r²SCAN predicts that the point defect H_O (site 1 of 3) in GeGa2O4 (Ama2) (substituted fraction x = 1/24) has a unit-cell parameter a of 8.236 Å, a lattice constant b of 9.967 Å, a lattice parameter c of 5.081 Å, a mean dopant-site bond length (CN = 2) of 1.747 Å and a volume change per atom of 1.374 %. HSE gives the point defect Ru_Fe in Sr2FeO3F (I4mm) (substituted fraction x = 1/4) (remark: doubtful) a computed largest energy gap near the Fermi level of 1.649 eV, a computed HOMO-LUMO gap of 1.649 eV, a net spin magnetisation per cell of 5.997 Bohr magnetons and a maximum site-projected spin moment of 4.072 Bohr magnetons. r²SCAN predicts that the point defect Hf_Zr (site 3 of 5) in ScZr12Zn3 (P4/mmm) (substituted fraction x = 1/24) has a unit-cell parameter a of 4.387 Å, a lattice parameter c of 17.60 Å, a mean dopant-site bond length (CN = 12) of 3.079 Å and a volume change per atom of -0.132 %. GGA-PBEsol gives the neutral point defect Sc_Pb in ScRuPb2O6 (P21/c) (supercell of 40 atoms) (remark: not the ground state) a DOS within ~0.4 eV of E_F of 0.297 states/eV per atom, an electron spin polarization in an energy window around E_F of -19.49 %, a net spin magnetisation per cell of 10.66 Bohr magnetons and a maximum site-projected spin moment of 1.409 Bohr magnetons.